We ran sX-LDA on Cs2NpI6 (Fm-3m) and found that its net spin moment is 0.33 Bohr magnetons per atom.

When MgVO3 (Cmcm) is calculated with OFR2, the net spin moment is 0.20 Bohr magnetons per atom.

We ran PBEsol on Ba3CoV2O9 (P-3m1, no. 164) (keeping the Ba3CoNb2O9 lattice) and found that its net spin moment is 0.20 Bohr magnetons per atom.

When RbCrSe2 (C2/c, no. 15) is calculated with r2SCANh, the net spin moment is 0.00 Bohr magnetons per atom.